DFT results

BaSnS₃ [Pnma] by MACE-MPA-0 (machine-learned potential) => volume per atom 26 A^3/atom
BaNbNiAs₂ [I4̄m2], Sb-on-As substitution, substitution level 1/10 by PBEsol => near-Fermi-level density of states (DOS, window half-width ≈ 0.4 eV) 0.732 states/eV per atom
Ba₂AgCu₃As₄ [P4̄m2], neutral vacancy on the As sublattice (site 1 of 3), pure-element reservoirs, 30-atom supercell by PBEsol => defect formation energy 1.0 eV
Hf₆RuGa₂ [P6̄2m], Cd-on-Ga substitution, substitution level 1/6 by r2SCAN+SOC => near-Fermi-level density of states (DOS, window half-width ≈ 0.4 eV) 0.959 states/eV per atom
ordered Ga₀.₇₅Al₀.₂₅Sb [Amm2], neutral vacancy on the Sb sublattice (next to 2 Al and 2 Ga), pure-element reservoirs, 32-atom supercell by PBEsol => defect formation energy 3.0 eV
In3NPAs [Cm], O substituting for P (site 1 of 2), 1 in 6 by PBEsol => substitution energy -1.5 eV
MnRuCoSi [F-43m] by PBEsol => near-Fermi-level density of states (DOS, window half-width ≈ 0.2 eV) 0.540 states/eV per atom, Fermi velocity averaged over the Fermi surface 1.731 10⁵ m/s, spin polarization around the Fermi energy 98.17 %, Hill shear modulus 109.1 GPa, VRH Young's modulus 286.6 GPa, C11 359.6 GPa
LaScSe₂, (112̄0) thin film, ca. 12 Å thick, in the ordered crystal's own setting, outermost La sites occupied by Y by HSE06 => WF 2.8 eV
La2AsTe [P4/mmm], (110) surface, 12.5 Å film by r2SCAN+SOC => surface formation energy 0.5 J/m2
Hf₂Pt₂InSb [I4̄2d] by vdW-DF-cx (remark: doubtful) => effective mass of electrons 0.75 m_0
Ca₂PdAu, (110) thin film, thickness ≈ 10 Å, Mg substituted for the outermost Ca by HSE06 => theoretical energy band gap 0.0 eV
K₃Cl₂I [P3̄m1] by MACE-MPA-0+D3(BJ) (machine-learned potential) => frequency of the lowest Γ-point optical mode (negative values denote imaginary frequencies) 56.10 cm-1
FrK₂NbO₄(100) surface [I4̄2m], 16.2 Å thick film by r2SCAN => IP 5.6 eV
Nb4VSi3 [C2/c], neutral Si vacancy (next to 8 Nb and 2 Si), 32-atom cell by PBEsol => near-Fermi-level density of states (DOS, window half-width ≈ 0.4 eV) 0.645 states/eV per atom
HfCuSn [P31m], Au-on-Cu substitution, substitution level 1/9 by SOGGA (remark: doubtful: it includes the strain energy of another functional's geometry) => substitution energy -0.1 eV
Ga2Al3N5 [R3m], neutral N vacancy (site 5 of 5), 40-atom cell by N12 (remark: doubtful: the moment doesn't fit the electron count, so bands are partly filled on this k-mesh) => total spin magnetic moment of the cell 0.562 μB, largest local spin magnetic moment μ_spin 0.032 μB
Ta₂NbIn₂S₆ [C2], P-on-S substitution, substitution level 1/18 by HSE06 => near-Fermi-level density of states (DOS, window half-width ≈ 0.4 eV) 0.261 states/eV per atom
CoNi₂Se₄(010) surface [C2/m], 3.6 Å thick film by r2SCAN => WF 5.0 eV
Zn₃S₂Te [Imm2] by r2SCAN+SOC => effective mass of electrons 0.16 m_0
Ba₃CaIr₂O₉ [P3̄m1], N-on-O substitution (next to 2 Ir), x_N = 3.7% by PBEsol => near-Fermi-level density of states (DOS, window half-width ≈ 0.4 eV) 0.414 states/eV per atom, spin polarization around the Fermi energy -0.42 %, total spin magnetic moment of the cell 7.813 μB, largest local spin magnetic moment μ_spin 0.790 μB
wurtzite AlN [P63mc], Sb substituting for Al, 1 in 36 by PET-OMat-S+D3(BJ) (machine-learned potential) => substitution energy 6.2 eV
Hg₂Zn₂S₃Se [Cm] by SevenNet-0 (machine-learned potential) => Hill shear modulus 17.89 GPa, VRH Young's modulus 48.16 GPa, ν (Hill average) 0.346, polycrystalline P-wave velocity 3.552 km/s, aggregate shear-wave velocity V_S 1.724 km/s, Debye temperature from elastic constants 198.9 K
CsClF2 [Pnnm], (001) surface, 9.7 Å film by PBEsol => conduction band minimum below the vacuum level 2.9 eV
SrAg₄(100) surface [I4/mmm], 8.6 Å thick film by r2SCAN+SOC (remark: doubtful) => near-Fermi-level density of states (DOS, window half-width ≈ 0.2 eV) 0.400 states/eV per atom
CuBi3O6 [P2/m] by MACE-MPA-0+D3(BJ) (machine-learned potential) (remark: without LO-TO splitting) => highest phonon wavenumber at q = 0 (without LO–TO splitting) 540 cm-1
Ni₂B [I4/mcm], Ge-on-Ni substitution, substitution level 1/16 by PBEsol => near-Fermi-level density of states (DOS, window half-width ≈ 0.4 eV) 0.532 states/eV per atom
In₅Ga₂AsSb₆ [Cm], Al-on-Ga substitution (next to 1 As and 3 Sb), substitution level 1/6 by r2SCAN => substitution energy -0.2 eV
arsenopyrite-type IrN₂, S-on-N substitution (site 1 of 2), substitution level 1/32 by PBEsol => substitution energy 0.7 eV
Mg4ZnCd3S8 [P1] by SG4 (remark: doubtful: it includes the strain energy of another functional's geometry) => ΔE_f -1.0 eV per atom
TiTaW₂Co₁₂ [Amm2], Zr-on-W substitution (site 1 of 2), substitution level 1/4 by PBEsol => substitution energy -0.2 eV
ordered Hg₀.₇₅Zn₀.₂₅S(010) surface [Cm], 10.1 Å thick film by HSE06 => theoretical E_g (direct) 1.709 eV
Ti2VSi3 [Amm2], (010) surface, 5.6 Å film by HISS => theoretical energy band gap 0.0 eV